Simulation summary

formula & space group & system & functional & remark & result \\
\hline
clean (110) surface of molybdenum & - & C atom (bonded to 3 H and Al, and to Mo of the surface) of intact adsorbed AlMe2(OiPr), adsorption density 0.89 nm⁻² & PBEsol ΔSCF on r²SCAN+rVV10 geometries & its lab check passed, but had no case like this; at best metastable, as a reacted form is lower & C 1s BE (vs. E$_{F}$, one-point calibration to experiment) 283.59 eV \\
bare, unpassivated (001) surface of the C54 polymorph of TiSi$_{2}$ & - & C atom (bonded to H and 2 C) of intact adsorbed acetylacetone (enol), adsorption density 0.64 nm⁻² & r²SCAN+rVV10 & the thin slab distorts; the surface is metastable, as it has a lower form & bond length d(C-H) 1.09 angstrom; minimum C–C bond length 1.35 angstrom; largest bond length d(C–C) 1.49 angstrom; height h above the top non-H atom of the adsorbate-free slab 3.1 angstrom \\
monoclinic (P21/c) ZrO2 with B on 6.25% of the cation sites and compensating vacancies on 1.56% of the O sites & - & stress-free, one quasi-random Zr30B2O63 cell & hybrid DFT (HSE06) & not checked against measurements & pseudocubic lattice parameter, shortest axis 5.149 angstrom; intermediate pseudocubic lattice constant 5.166 angstrom; largest pseudocubic lattice parameter 5.338 angstrom \\
BAs & F-43m & Frank partial of vacancy type, Burgers vector 1/3⟨111⟩, line along ⟨110⟩, fault plane (111), lowest core structure found, dipole array with cores 14 Å apart & DFT (r2SCAN) & the same calculation in HSE06 missed its lab check & topmost filled level over both cores, measured from the top of the bulk valence band, at a bulk gap of 1.4 eV -0.01 eV; lowest unoccupied state above the bulk valence band maximum, over both dislocation cores, for a bulk band gap of 1.4 eV 0.74 eV \\
polar orthorhombic (Pca21) Hf0.5Zr0.5O2 with Ce on 6.25% of the cation sites & - & (001) film at +3% biaxial strain, one quasi-random Hf15Zr15Ce2O64 cell, single domain, axis 1 the long one and 3 along the polarization as counted from fluorite & r²SCAN+rVV10 & not checked against measurements & piezoelectric coefficient e$_{33}$ -2.65 C/m2; piezoelectric coefficient e$_{31}$ -4.09 C/m2; piezoelectric coefficient e$_{32}$ -2.43 C/m2; piezoelectric coefficient e$_{15}$ -0.75 C/m2; piezoelectric coefficient e$_{24}$ 0.31 C/m2 \\
AuCu3-type LuPt$_{3}$ & - & r²SCAN geometry & hybrid DFT (HSE06) & - & product of bulk resistivity and electron mean free path, ρ₀λ, for constant mean free path 11.1 ×10⁻¹⁶ Ω m² \\
shorted MIM capacitor with a wurtzite Al$_{0.67}$Sc$_{0.33}$N(0001) dielectric and Cu(111) electrodes & - & fcc copper constrained to the film's in-plane cell, ordered alloy 8 cationic layers thick with minority cations along zigzag chains, one domain, sharp interfaces, polarization directed away from the electrode next to the first layer & r²SCAN+rVV10 & not checked against measurements & mean Bader charge per cation in cation plane 7 2.24 e; mean Bader charge per cation in cation plane 8 2.15 e \\
the second transition state in the aqueous cleavage of the B-O bond of B(OH)2-OSi(OH)3 (a cluster model of borosilicate glass) by acid hydrolysis with H3O⁺ & - & 1 further explicit water, etchant at 1 mol/L, associative path; at this point: H transfer & B3LYP-D4/C-PCM & - & B–O(leaving group) distance 1.528 angstrom; imaginary frequency magnitude 407 cm⁻¹ \\
gaseous TaF4(OtBu) & - & name: (tert-butoxo)tetrafluorotantalum & ωB97X-D3(BJ) & - & center-to-ligand d$_{min}$(Ta–F) 1.876 angstrom; longest Ta–F distance from the central atom to a ligand 1.890 angstrom; R_Ta–O 1.825 angstrom; smallest F–Ta–F bond angle 86 °; largest F–Ta–F bond angle 165 °; F-Ta-O bond angle (min.) 97 ° \\
reaction WOCl$_{4}$(g) + SiH$_{2}$Cl$_{2}$(g) → WO(SiHCl$_{2}$)Cl$_{3}$(g) + HCl(g) & - & - & transition-state theory with Eckart tunneling on PW6B95-D3(BJ)//ωB97X-D3(BJ) (ωB97X-V for some structures) & not checked against measurements & log10 rate constant (cm3 molecule-1 s-1, 100 °C, high-P limit) -33.3; log10 rate constant (cm3 molecule-1 s-1, 200 °C, high-P limit) -29.4; log10 rate constant (cm3 molecule-1 s-1, 300 °C, high-P limit) -26.7; log10 rate constant (cm3 molecule-1 s-1, 400 °C, high-P limit) -24.8 \\
alpha-quartz GeO2 & P3121 & B on Ge's site, charge 0, spin 1/2, about C1 symmetry, nucleus: Ge with 4 O at 1.73 to 1.78 Å, 1.78 Å from the atom with the most spin & DD-PBE0 on HSE06 geometries & - & N↑ − N↓ in the atom's Voronoi cell -0.006 electrons \\
clean TiN(100) vs. amorphous Si$_{3}$N$_{4}$ (4.3 NH$_{2}$/nm², 4.3 NH/nm²) & - & initial uptake of (1-ethyl-1,4-cyclohexadiene)(ethylbenzene)ruthenium after the inhibitor butanethiol (100 Pa; a layer with a one-molecule gap in each cell wherever it stays), precursor partial pressure 10 Pa & transition-state theory on optB88-vdW//r²SCAN+rVV10 (no better than guessing on published processes) & r2SCAN+rVV10 missed its lab check on sticking probabilities; first steps on ideal surfaces, not a film's selectivity; one patch of a glass that a learned potential made; the limits are for a further step that takes 1 s or no time; the slab has a lower form; this approach missed its lab check on selectivity; uptake on Si3N4 is rough; uptake on TiN(100) may be too low & lower limit of log10(uptake rate on TiN(100) / uptake rate on Si$_{3}$N$_{4}$) at 150 °C -36.7; lower limit of log10(uptake rate on TiN(100) / uptake rate on Si$_{3}$N$_{4}$) at 250 °C -29.5; lower limit of log10(uptake rate on TiN(100) / uptake rate on Si$_{3}$N$_{4}$) at 350 °C -24.5; upper end of the estimated range of log10 of the TiN(100)-to-Si$_{3}$N$_{4}$ uptake rate ratio at 150 °C -30.1; upper end of the estimated range of log10 of the TiN(100)-to-Si$_{3}$N$_{4}$ uptake rate ratio at 250 °C -25.6; upper end of the estimated range of log10 of the TiN(100)-to-Si$_{3}$N$_{4}$ uptake rate ratio at 350 °C -22.4 \\
amorphous ternary oxide containing gallium and zinc in a mole ratio of 1 to 1 & - & O atom (bonded to 1 Ga and 3 Zn; 2.82 Å from the defect) at interstitial H (charge -1; as H on metal; nearest metals Ga at 1.6 Å, Zn at 2.4 Å, Ga at 3.0 Å, Ga at 3.2 Å and Zn at 3.3 Å) & LAK on r²SCAN geometries & such values missed their lab check; a learned potential made the glass; usually not the lowest form at this charge & oxygen-17 quadrupolar coupling C_Q 2.84 MHz \\
bare NiSi(010), in the setting Pnma, whose b is the shortest axis & - & surface Ni atom (bonded to 4 Si, and to C and Al of the adsorbate; 0.3 Å above the adsorbate-free surface's top heavy atom) beside intact adsorbed AlMe2Cl, coverage 0.89 per nm² & RPBE ΔSCF on r²SCAN+rVV10 geometries & its lab check passed, but had no case like this; the thin slab distorts; the surface is metastable, as it has a lower form; at best metastable, as a reacted form is lower & ΔE$_{B}$(Ni 2p3/2) relative to the substrate line -0.60 eV \\
an adlayer of TiCp on Si-terminated TiSi(210) (axes b < c < a) & - & 1.95 nm² cell & optB88-vdW//rev-vdW-DF2 & not checked against measurements; the program warned about an electronic state & mean energy of formation per adsorbate from Ti(s), CH$_{4}$(g) and H$_{2}$(g) at 4.1 per nm² 4.24 eV \\
the asymmetric 50.1° grain boundary (2 -3 0)/(-2 8 -7) (Σ39) in fcc Ir & - & - & PBEsol + Landauer transport & the same calculation in r2SCAN missed its lab check & resistance–area product (RA) 0.585 fΩ m²; average reflection probability R for electrons incident from the (2 $\bar{3}$ 0) grain 54.7 %; average reflection probability R for electrons incident from the ($\bar{2}$ 8 $\bar{7}$) grain 53.8 %; conductance per area from the Landauer formula 0.9280 ×10¹⁵ S/m² \\
amorphous Si2N2O with 1.7 NH2, 3.4 OH and 3.4 NH per nm² & - & reaction N-H* + GeH4 → N-GeH3* + H2, 1.18 nm² cell & rev-vdW-DF2//r²SCAN+rVV10 & not checked against measurements; its edge-sharing tetrahedra may be unusually reactive; one patch of a glass that a learned potential made; the slab has a lower form & ΔE$_{rxn}$ (separated reactants → adsorbed products) 0.02 eV; ΔE$_{rxn}$ (separated reactants → separated products) 0.07 eV; product desorption energy 0.05 eV \\
Si0.5Ge0.5(100)-(2×1), with one H on each dimer atom & - & etch step (*Ge)2Si(OH)2 + H2O(g) → (*Ge)Si(OH)3 + *GeH (H2O breaking the Si-Ge back bond; once the site has reacted with 1 H2O), at the Si that starts bonded to O at 1.64, O at 1.65, Ge at 2.38 and Ge at 2.39 Å, whose 2.38 Å bond breaks, 1.22 nm² cell & r²SCAN+rVV10 & its k-points omit Γ, so the gap may be too wide; one random arrangement of the alloy & pre-reaction highest occupied energy level of the slab with respect to vacuum -4.93 eV; slab LUMO energy vs. vacuum before the reaction step -3.27 eV \\
amorphous ternary oxide containing indium and gallium in a mole ratio of 1 to 1 & - & O atom (bonded to 3 In and 1 Ga; 3.89 Å from the defect) at an O vacancy holding one H (charge +1; as H on metal; the missing O was bonded to 1 In and 3 Ga; nearest metals Ga at 1.8 Å, In at 2.0 Å, Ga at 2.5 Å, Ga at 2.7 Å and Ga at 3.0 Å) & DFT (r2SCAN) & such values missed their lab check; a learned potential made the glass & oxygen-17 quadrupolar coupling C_Q 3.10 MHz; η (EFG) 0.48 \\
gaseous Rh(PF3)4⁻ & - & singlet, anion of: tetrakis(trifluorophosphine)rhodium & ωB97X-D3(BJ) & - & ZPVE 1.126 eV \\
the gas-phase dissociation FeCl⁻ → Fe⁻ + Cl & - & - & ωB97M-V//ωB97X-D3(BJ) & not checked against measurements & ΔE$_{diss}$(0 K) 4.98 eV \\
reaction SiI* + H* → HI* + Si* on Si-terminated ZrSi2(021) (axes c < a < b) & - & - & harmonic transition-state theory on optB88-vdW//rev-vdW-DF2 & the same calculation in rev-vdW-DF2 missed its lab check on barriers; a lower path, on which other bonds change too, may exist; only an estimate, as no saddle converged & 200 °C forward rate constant per site at unit coverages, log10(k/s⁻¹) -2.6; 300 °C forward rate constant per site at unit coverages, log10(k/s⁻¹) 0.2; 400 °C forward rate constant per site at unit coverages, log10(k/s⁻¹) 2.1; log10 of the reverse reaction rate per site in s⁻¹ at unit coverages and 300 °C 11.3 \\
gas-phase dissociation V(O)Me3 → V(O)Me2 + CH3 & - & - & ωB97M-V//ωB97X-D3(BJ) & not checked against measurements & bond dissociation energy D_0 2.33 eV \\
tetragonal (P42/nmc) Hf0.5Zr0.5O2 with Sc on 6.25% of the cation sites and compensating vacancies on 1.56% of the O sites & - & clamped to the polar phase's (111) plane at -1% biaxial strain, in its own lowest orientation, one quasi-random Hf15Zr15Sc2O63 cell & DFT-PBEsol & not checked against measurements & pseudocubic lattice parameter, shortest axis 5.057 angstrom; intermediate pseudocubic lattice constant 5.060 angstrom; largest pseudocubic lattice parameter 5.152 angstrom \\